Computed values

thermal ALD of W on W(110) using WBr5 and H2, doses: 10 Pa for 2 s then 100 Pa for 10 s, with 5 s purges
functional: a mean-field microkinetic model on rev-vdW-DF2 (worse than guessing on published processes)
remark: this model missed its lab check; depends on steps whose barriers are unknown; by-products leave only because the model's crowding weakens their binding; self-limited growth
net W deposition per ALD cycle at 400 °C: 0.15 atoms/nm²

a-Ta3N5, reaction Ta-N + NH3 → Ta-NH2 + H-N of one molecule with one Ta-N bond, at one 2.04 Å bond picked as typical, with the attacked Ta bonded to 6 N, and the leaving N to 4 Ta at angles of 99°, 112° and 127° to the bond, with the molecule beside it, before it reacts
functional: r2SCAN+rVV10
remark: a learned potential made the glass; other bonds change too
Bader effective charge of the Ta being attacked: 2.50 e
Bader charge q(N) of the leaving atom: -1.63 e
Bader charge on the N atom of the molecule: -1.30 e
q_Bader(transferred H): 0.44 e

an N vacancy with added 2 H near the interface of Si3N4 on the polar faces of Al0.25Ga0.75N, 1.4 Å into the Al0.25Ga0.75N from interface 1, the metal face, (0001), of Al0.25Ga0.75N against Si3N4
functional: DFT (r2SCAN)
remark: one site in one model; not checked against measurements
total detachment energy of 2 H to free atoms at unchanged charge state -1: 4.08 eV

interstitial In near the a-Al2O3/a-InGa3Zn2O8 interface, distance to interface 2 = 4.9 Å, in a-Al2O3, CN(O) = 5 at q = +3, CN(O) = 2 at q = +1
functional: TASK
remark: one site in one model; shallow levels aren't counted; includes a wider rearrangement of the stack; the defect moves or rebonds away from this site
thermodynamically stable charge state with EF at the valence band maximum of amorphous InGa3Zn2O8: 3 e
stable defect charge for the Fermi level at the bottom of the conduction band of amorphous InGa3Zn2O8: 1 e

cubic Ag (Fm-3m, #225), vacancy-mediated Ni diffusion, on the Ag sublattice, in a pair with one Ag vacancy
functional: optB86b-vdW on r2SCAN geometries
remark: the same calculation in r2SCAN missed its lab check on differences between solutes
activation energy of diffusion with equilibrium vacancies: 1.91 eV
diffusion activation energy at constant vacancy concentration: 0.96 eV

clean Pd(111) surface, I atom (bonded to 3 Pd of the surface; one of 2 alike) of reacted SiH2I2 (split into SiH (on Pd), H (on Pd) and 2 × I (on Pd)), 0.95 nm⁻² coverage
functional: r2SCAN ΔSCF on r2SCAN+rVV10 geometries
remark: not checked against measurements; other products may be lower
BE(I 3d5/2) + Φ(adsorbate-free surface) − BE(I 3d5/2, I bonded to Si in SiH2I2 gas): -2.13 eV
I 3d5/2 BE shift, initial-state part (adsorbate-free surface WF added, reference: I bonded to Si in gas-phase SiH2I2): 1.13 eV
I 3d5/2 BE shift due to final-state effects, referenced to I bound to Si in SiH2I2 vapor (WF of the adsorbate-free surface added to the BE): -3.26 eV

B4 ZnO, substitutional Li impurity at the Zn site paired with a substitutional Li impurity at the Zn site, charge -1, spin 1/2, about C1 symmetry, nucleus: Li with 3 O at 1.88 to 1.90 Å, part of the defect, 2.49 Å from the atom with the most spin
functional: PBEsol on HSE06 geometries
isotropic HFCC of ⁷Li: -1.97 MHz
axial component b of the ⁷Li hyperfine tensor (A∥ = A_iso + 2b): 1.02 MHz
CQ(⁷Li): -0.29 MHz
Voronoi spin population of the atom: 0.003 electrons

CH3CCHCCH3(ads) → CH3CCHCCH2(ads) + H(ads) on Al/Cu-terminated θ-CuAl2(101)
functional: rev-vdW-DF2
remark: not checked against measurements; the surface itself rearranges
reaction energy with each species adsorbed separately: 0.06 eV

zinc blende ZnSe (F-43m, #216), zinc divacancy, lowest-energy configuration for each charge state
functional: hybrid DFT (HSE06)
remark: the pair may not be bound; not checked against measurements
ΔE^f (q = -3, EF = Ev, hydrostatic, ΔV/V0 = -1.5%): -127 meV
ΔE^f (q = -3, EF = Ev, hydrostatic, ΔV/V0 = +1.5%): 94 meV
E_f(ε) − E_f(0) for charge state q = -3 with EF at the VBM, biaxial strain ε = -2% in the (001) plane, most favorable orientation: -377 meV
E_f(ε) − E_f(0) for charge state q = -3 with EF at the VBM, biaxial strain ε = +2% in the (001) plane, most favorable orientation: -224 meV
E_form(ε = -1%) − E_form(ε = 0), uniaxial σ ∥ [110], q = -3, EF = EV, lowest-energy orientation: -195 meV
E_form(ε = +1%) − E_form(ε = 0), uniaxial σ ∥ [110], q = -3, EF = EV, lowest-energy orientation: -62 meV

a-InZnO (In:Zn = 1:3), Zn atom (bonded to 5 O; to 4 O without the defect; 2.64 Å from the defect) at interstitial H (charge -1; as a hydroxyl; nearest metals Zn at 2.2 Å, Zn at 2.4 Å, Zn at 2.5 Å, Zn at 2.5 Å and Zn at 2.6 Å)
functional: DFT (r2SCAN)
remark: such values missed their lab check; a learned potential made the glass; it may ionize in a larger cell; metals trap two of the electrons, and in HSE06 such forms are almost never as stable as charge +1
⁶⁷Zn NQCC (C_Q): -24.3 MHz
quadrupole asymmetry parameter η: 0.73

single hafnium adatom at a close-packed step of Nb(110)
functional: DFT (PBEsol)
remark: the same calculation in r2SCAN+rVV10 missed its lab check on barriers
activation energy for adatom hopping on the upper terrace: 0.217 eV
energy barrier for hops parallel to the step, at its lower edge: 0.349 eV
step-down diffusion barrier via the hopping mechanism, relative to the upper-edge site: 1.429 eV
EES (hopping), descent saddle relative to terrace saddle: 1.144 eV
activation energy for step descent via the exchange mechanism, starting at the upper edge: 0.523 eV
additional step-edge barrier for exchange descent, taken as descent saddle energy minus terrace saddle energy: 0.237 eV

gas-phase insertion pathway from GeCl4 + SiHCl to GeCl3SiHCl2
functional: transition-state theory with Eckart tunneling on r2SCAN-D4//ωB97X-D3(BJ)
remark: the same calculation in ωB97M-V missed its lab check on rates; may be far slower at low pressure
log10 rate constant (cm3 molecule-1 s-1, 100 °C, high-P limit): -12.5
log10 rate constant (cm3 molecule-1 s-1, 200 °C, high-P limit): -12.8
log10 rate constant (cm3 molecule-1 s-1, 300 °C, high-P limit): -13.0
log10 rate constant (cm3 molecule-1 s-1, 400 °C, high-P limit): -13.2

missing N atom near the interface of a SiO2 film on GaN(1-100), in GaN, 1.7 Å from interface 1, bonded to 4 Ga atoms
functional: hybrid DFT (HSE06)
remark: one site in one model; the defect moves or rebonds away from this site; its rebonding leaves an atom further out short of a bond
total spin moment in charge state +2: 1 Bohr magnetons
shortest Ga-Ga distance across the vacancy in charge state +2: 3.21 angstrom
largest Hirshfeld-projected spin on any one atom, an Ga atom, charge state +2: 0.29 Bohr magnetons

NiAl (Pm-3m), randomly placed Sn atoms on Al sites, 25.0 per 100 lattice sites, or 50% of the Al sites
functional: DFT (PBEsol)
remark: the lattice partly rebuilt itself on relaxing; a cell changed shape, which a film might not allow
smallest nearest-neighbour separation between aluminum atoms: 2.66 angstrom
shortest Al–Sn distance: 2.67 angstrom
shortest Al–Ni distance: 2.33 angstrom
smallest nearest-neighbour separation between tin atoms: 2.86 angstrom
shortest Sn–Ni distance: 2.44 angstrom
smallest nearest-neighbour separation between nickel atoms: 2.46 angstrom

a 3-layer stack of α-In2Se3 (fourfold side down) in AbBcA CaAbC BcCaB stacking, sites lettered from the bottom, anions in capitals
functional: rev-vdW-DF2 with spin-orbit coupling
remark: not checked against measurements; rough, as the gap is nearly or fully closed
mean electrostatic potential at the atomic positions in layer 2 referenced to that in layer 1 (bottom layer counted first): -636.3 mV
mean electrostatic potential at the atomic positions in layer 3 referenced to that in layer 2 (bottom layer counted first): -586.5 mV

gaseous SbH(NEtMe)2, name: bis(ethylmethylamido)hydridoantimony
functional: ωB97X-D3(BJ)
zero-point energy: 6.247 eV